{"compound": "SrPt3Ag2", "space_group": "P6/mmm", "method": "HSE06", "D(E) averaged from about 0.2 eV below to about 0.2 eV above EF [states/eV per atom]": 0.248}
{"compound": "Fe5Pb", "space_group": "P-3m1", "method": "MS2", "D(E) averaged from about 0.2 eV below to about 0.2 eV above EF [states/eV per atom]": 0.606, "spin polarization around the Fermi energy [%]": -30.63, "highest spin magnetic moment among all atomic sites [Bohr magnetons]": 2.702}
{"compound": "Mo5Pt3", "space_group": "Cmmm, orthorhombic", "system": "on the lattice of Nb5Pt3", "method": "BEEF-vdW", "D(E) averaged from about 0.2 eV below to about 0.2 eV above EF [states/eV per atom]": 1.116}
{"compound": "LiAgRuH6", "space_group": "P-6m2, hexagonal", "system": "on the lattice of LiInRuH6", "method": "PBEsol", "D(E) averaged from about 0.2 eV below to about 0.2 eV above EF [states/eV per atom]": 0.316}